Computed values

According to r²SCAN, AuBa4Pt2 (I-42d) has a D(E_F) of 0.54 per eV per atom. According to r²SCAN, RhRuSb2Sr (I-4m2) has a D(E_F) of 0.44 per eV per atom. At the r2SCAN+U+rVV10 level, Cl8FrV2 (C2/m) shows a D(E_F) of 0.64 per eV per atom. According to r²SCAN, L12 Rh3Ta (Pm-3m) has a D(E_F) of 0.47 per eV per atom. According to r²SCAN, Ge3Ta5 (I4/mcm) has a D(E_F) of 0.41 per eV per atom. According to r²SCAN, Ta5Ga2Ge (I4/mcm) has a D(E_F) of 0.41 per eV per atom. According to r2SCAN+rVV10, Sc2ZrSb3 (I4/mmm) has a D(E_F) of 0.35 per eV per atom. At the r²SCAN level, Ta2MoRh (P4/mmm) shows a D(E_F) of 0.64 per eV per atom. According to r²SCAN, CaLaNiRh (Amm2) has a D(E_F) of 0.26 per eV per atom. According to r²SCAN, YB12 (Fm-3m) has a D(E_F) of 0.074 per eV per atom. According to r²SCAN, La2V3Si4 (P21/c) has a D(E_F) of 0.41 per eV per atom. According to r2SCAN+rVV10, AgBaSe2 (P4/mmm) has a D(E_F) of 0.30 per eV per atom. At the r²SCAN level, Al4Ca2GaPd3 (P-4m2) shows a D(E_F) of 0.47 per eV per atom. At the r²SCAN level, Ag3FeSc4 (P4/mmm) shows a D(E_F) of 0.86 per eV per atom. At the r²SCAN level, C2Mo5 (C2/c) shows a D(E_F) of 0.60 per eV per atom. At the r²SCAN level, AlGa2Zn8 (C2/m) shows a D(E_F) of 0.24 per eV per atom. At the r²SCAN level, BSeZr2 (R-3m) shows a D(E_F) of 0.32 per eV per atom. At the r2SCAN+rVV10 level, S3V (P21/m) shows a D(E_F) of 0.26 per eV per atom. At the r2SCAN+rVV10 level, LaAsSe (I4/mmm) shows a D(E_F) of 0.14 per eV per atom. At the r²SCAN level, Zr2Se2S (Immm) shows a D(E_F) of 0.43 per eV per atom. At the r²SCAN level, Ag5Zn4 (I4/mmm) shows a D(E_F) of 0.24 per eV per atom. According to r²SCAN, HfZrCuGe4 (Cmcm) has a D(E_F) of 0.26 per eV per atom. At the r2SCAN+rVV10 level, Na3La2PaSe6 (C2/m) shows a D(E_F) of 0.47 per eV per atom. At the r²SCAN level, N2SeU2 (P-3m1) shows a D(E_F) of 0.78 per eV per atom. At the r²SCAN level, InSc5 (Amm2) shows a D(E_F) of 0.94 per eV per atom. According to r²SCAN, L10 FeNi (P4/mmm) has a D(E_F) of 0.61 per eV per atom. At the r²SCAN level, Ge5Ho2Rh3 (Ibam) shows a D(E_F) of 0.44 per eV per atom. At the r²SCAN level, Sc3Mg2Ni2 (Cmmm) shows a D(E_F) of 0.62 per eV per atom. At the r²SCAN level, BaGaLa (P4/nmm) shows a D(E_F) of 0.35 per eV per atom. According to r²SCAN, ordered Hf0.5Ti2.5In (I4/mmm) has a D(E_F) of 0.73 per eV per atom. According to r²SCAN, HfRh2Y2 (P4/mbm) has a D(E_F) of 0.74 per eV per atom. At the r²SCAN level, Cr3NTa3 (Fd-3m) shows a D(E_F) of 0.60 per eV per atom.